First-principles data

We ran r2SCAN meta-GGA on antiperovskite Lu₃InN and found that its temperature coefficient of resistance (TCR) at 300 K is 0.38 % per K, its 77 K resistivity is 3.7 uOhm cm, its 300 K resistivity of a 8 nm line along the most conductive of the three axes is 52 uOhm cm, its current-weighted electron mean free path at 300 K is 9.8 nm, its Drude momentum relaxation time at 300 K is 19 fs and its electronic thermal conductivity LσT at 300 K (Wiedemann–Franz) is 32 W/m-K.
We ran r2SCAN meta-GGA on Ca₂Pt₃Zn [R3̄m, no. 166] and found that its temperature coefficient of resistance (TCR) at 300 K is 0.35 % per K, its 77 K resistivity is 2.8 uOhm cm, its 300 K resistivity of a 8 nm line along the most conductive of the three axes is 27 uOhm cm, its current-weighted electron mean free path at 300 K is 14 nm, its Drude momentum relaxation time at 300 K is 21 fs and its electronic thermal conductivity LσT at 300 K (Wiedemann–Franz) is 49 W/m-K.
We ran PBEsol+SOC on LaIrIn₅ [P4/mmm, no. 123] and found that its temperature coefficient of resistance (TCR) at 300 K is 0.35 % per K, its 77 K resistivity is 3.2 uOhm cm, its 300 K resistivity of a 8 nm line along the most conductive of the three axes is 28 uOhm cm, its current-weighted electron mean free path at 300 K is 12 nm, its Drude momentum relaxation time at 300 K is 15 fs and its electronic thermal conductivity LσT at 300 K (Wiedemann–Franz) is 45 W/m-K.
We ran r2SCAN meta-GGA on Nd₅Ir₂ [C2/c, no. 15] and found that its temperature coefficient of resistance (TCR) at 300 K is 0.34 % per K, its 77 K resistivity is 48 uOhm cm, its 300 K resistivity of a 8 nm line along the most conductive of the three axes is 220 uOhm cm, its current-weighted electron mean free path at 300 K is 1.4 nm, its Drude momentum relaxation time at 300 K is 5.1 fs and its electronic thermal conductivity LσT at 300 K (Wiedemann–Franz) is 3.5 W/m-K.
When CaCo2Si2 [I4/mmm] is calculated with r2SCAN meta-GGA, the temperature coefficient of resistance (TCR) at 300 K is 0.41 % per K, the 77 K resistivity is 1.1 uOhm cm, the 300 K resistivity of a 8 nm line along the most conductive of the three axes is 21 uOhm cm, the current-weighted electron mean free path at 300 K is 15 nm, the Drude momentum relaxation time at 300 K is 25 fs and the electronic thermal conductivity LσT at 300 K (Wiedemann–Franz) is 63 W/m-K.
We ran r2SCAN meta-GGA on Sc3NiZn2 [P4/mmm] and found that its temperature coefficient of resistance (TCR) at 300 K is 0.35 % per K, its 77 K resistivity is 4.9 uOhm cm, its 300 K resistivity of a 8 nm line along the most conductive of the three axes is 30 uOhm cm, its current-weighted electron mean free path at 300 K is 4.1 nm, its Drude momentum relaxation time at 300 K is 7.9 fs and its electronic thermal conductivity LσT at 300 K (Wiedemann–Franz) is 28 W/m-K.
When ZrTaN [P4/nmm, no. 129] is calculated with r2SCAN meta-GGA, the temperature coefficient of resistance (TCR) at 300 K is 0.41 % per K, the 77 K resistivity is 2.4 uOhm cm, the 300 K resistivity of a 8 nm line along the most conductive of the three axes is 32 uOhm cm, the current-weighted electron mean free path at 300 K is 6.5 nm, the Drude momentum relaxation time at 300 K is 8.4 fs and the electronic thermal conductivity LσT at 300 K (Wiedemann–Franz) is 35 W/m-K.
When LaPdPb [P-62m] is calculated with r2SCAN meta-GGA, the temperature coefficient of resistance (TCR) at 300 K is 0.34 % per K, the 77 K resistivity is 12 uOhm cm, the 300 K resistivity of a 8 nm line along the most conductive of the three axes is 49 uOhm cm, the current-weighted electron mean free path at 300 K is 9.0 nm, the Drude momentum relaxation time at 300 K is 20 fs and the electronic thermal conductivity LσT at 300 K (Wiedemann–Franz) is 14 W/m-K.
We ran r2SCAN meta-GGA on SrMgIr₂Si [P4/nmm, no. 129] and found that its temperature coefficient of resistance (TCR) at 300 K is 0.38 % per K, its 77 K resistivity is 1.9 uOhm cm, its 300 K resistivity of a 8 nm line along the most conductive of the three axes is 18 uOhm cm, its current-weighted electron mean free path at 300 K is 22 nm, its Drude momentum relaxation time at 300 K is 33 fs and its electronic thermal conductivity LσT at 300 K (Wiedemann–Franz) is 60 W/m-K.
We ran r2SCAN meta-GGA on Zr₄CuP [P4/mcc, no. 124] and found that its temperature coefficient of resistance (TCR) at 300 K is 0.36 % per K, its 77 K resistivity is 10 uOhm cm, its 300 K resistivity of a 8 nm line along the most conductive of the three axes is 52 uOhm cm, its current-weighted electron mean free path at 300 K is 3.0 nm, its Drude momentum relaxation time at 300 K is 8.1 fs and its electronic thermal conductivity LσT at 300 K (Wiedemann–Franz) is 11 W/m-K.
We ran r2SCAN meta-GGA on SrLaPd₄In₂ [P6̄m2, no. 187] and found that its temperature coefficient of resistance (TCR) at 300 K is 0.34 % per K, its 77 K resistivity is 3.7 uOhm cm, its 300 K resistivity of a 8 nm line along the most conductive of the three axes is 23 uOhm cm, its current-weighted electron mean free path at 300 K is 8.4 nm, its Drude momentum relaxation time at 300 K is 12 fs and its electronic thermal conductivity LσT at 300 K (Wiedemann–Franz) is 43 W/m-K.
We ran r2SCAN meta-GGA on NbNi₆Al [P4/mmm, no. 123] and found that its temperature coefficient of resistance (TCR) at 300 K is 0.38 % per K, its 77 K resistivity is 2.1 uOhm cm, its 300 K resistivity of a 8 nm line along the most conductive of the three axes is 49 uOhm cm, its current-weighted electron mean free path at 300 K is 28 nm, its Drude momentum relaxation time at 300 K is 58 fs and its electronic thermal conductivity LσT at 300 K (Wiedemann–Franz) is 43 W/m-K.
We ran PBEsol+SOC on In2Te [P-3m1] and found that its temperature coefficient of resistance (TCR) at 300 K is 0.34 % per K, its 77 K resistivity is 6.2 uOhm cm, its 300 K resistivity of a 8 nm line along the most conductive of the three axes is 43 uOhm cm, its current-weighted electron mean free path at 300 K is 7.6 nm, its Drude momentum relaxation time at 300 K is 7.0 fs and its electronic thermal conductivity LσT at 300 K (Wiedemann–Franz) is 27 W/m-K.
When MnP-type ZrTe is calculated with r2SCAN meta-GGA, the temperature coefficient of resistance (TCR) at 300 K is 0.36 % per K, the 77 K resistivity is 14 uOhm cm, the 300 K resistivity of a 8 nm line along the most conductive of the three axes is 100 uOhm cm, the current-weighted electron mean free path at 300 K is 6.1 nm, the Drude momentum relaxation time at 300 K is 15 fs and the electronic thermal conductivity LσT at 300 K (Wiedemann–Franz) is 9.1 W/m-K.
We ran r2SCAN meta-GGA on TiRhPdCu [Pmmm, no. 47] and found that its temperature coefficient of resistance (TCR) at 300 K is 0.37 % per K, its 77 K resistivity is 1.8 uOhm cm, its 300 K resistivity of a 8 nm line along the most conductive of the three axes is 36 uOhm cm, its current-weighted electron mean free path at 300 K is 27 nm, its Drude momentum relaxation time at 300 K is 45 fs and its electronic thermal conductivity LσT at 300 K (Wiedemann–Franz) is 51 W/m-K.
When Ta2Nb3Mo2 [R-3m] is calculated with PBEsol+SOC, the temperature coefficient of resistance (TCR) at 300 K is 0.37 % per K, the 77 K resistivity is 2.2 uOhm cm, the 300 K resistivity of a 8 nm line along the most conductive of the three axes is 23 uOhm cm, the current-weighted electron mean free path at 300 K is 5.3 nm, the Drude momentum relaxation time at 300 K is 7.8 fs and the electronic thermal conductivity LσT at 300 K (Wiedemann–Franz) is 48 W/m-K.